DFT results

Calculations on TaTiMn4B2 (Amm2) (+0.8% uniaxial strain along [100]) with CHGNet 0.3.0 (machine-learned potential) (remark: doubtful: it relaxed to a cell whose proportions differ from the given one's by over 8%) yield a volume of 10.8 Å³ per atom.
With r2SCAN+D3(BJ), we obtain for monoclinic Ti10B5CSi4 (Pm) (-0.5% [100] uniaxial strain) a volume of 13.0 Å³ per atom.